Simulation summary

DD-PBE0 on HSE06 geometries gives Cr on the Ga site in GaN (charge +1, spin 1, about C3v symmetry, nucleus: Ga with 4 N at 1.94 to 1.99 Å, 3.2 Å from the atom with the most spin, mean of 3 alike) (remark: the isotropic part lacks core polarization) a gallium-69 contact hyperfine constant of 22.0 MHz and an anisotropic part (A∥ − a_iso)/2 of the ⁶⁹Ga hyperfine interaction of 1.54 MHz.